DFT results

## silver fluorosulfate (AgSO<sub>3</sub>F) (P2<sub>1</sub>), hole transport
r2SCAN + SOC results
remark: The holes are so heavy that they may hop rather than move in bands, which the calculation assumes
Seebeck coefficient at 900 K (doping 1e+18 per cm³): 788 μV/K
Seebeck coefficient at 900 K (doping 1e+19 per cm³): 590 μV/K
Seebeck coefficient at 900 K (doping 1e+20 per cm³): 391 μV/K
Seebeck coefficient at 900 K (doping 1e+21 per cm³): 189 μV/K

## NaTbGeO4 (Pnma)
r2SCAN results
rms displacement along one axis at 298 K (Na): 0.110 Å
rms displacement along one axis at 298 K (Tb): 0.070 Å
rms displacement along one axis at 298 K (Ge): 0.071 Å
rms displacement along one axis at 298 K (O): 0.090 Å

## alpha-sodium alanate, electron transport
HSE06 + SOC results
Seebeck coefficient at 900 K (doping 1e+18 per cm³): -740 μV/K
Seebeck coefficient at 900 K (doping 1e+19 per cm³): -542 μV/K
Seebeck coefficient at 900 K (doping 1e+20 per cm³): -349 μV/K
Seebeck coefficient at 900 K (doping 1e+21 per cm³): -176 μV/K

## strontium calcium tungsten oxide (SrCaW<sub>2</sub>O<sub>8</sub>) (I-4m2)
r2SCAN results
rms displacement along one axis at 0 K (Sr): 0.040 Å
rms displacement along one axis at 0 K (Ca): 0.052 Å
rms displacement along one axis at 0 K (W): 0.032 Å
rms displacement along one axis at 0 K (O): 0.068 Å